DFT results

orthorhombic Ba1 Ga5 Ru2 (Immm), +1% biaxial strain in the (001) plane, other dimensions held
functional: MACE-MPA-0 (machine-learned potential)
energy relative to the unstrained structure: 1.588 meV/atom
mean in-plane stress (negative in compression): 1.204 GPa